Q: What does DFT-LDA give for W3TaS5Se3 in P3m1 (remark: doubtful: it includes the strain energy of another functional's geometry)?
A: The formation energy is -0.90 eV/atom.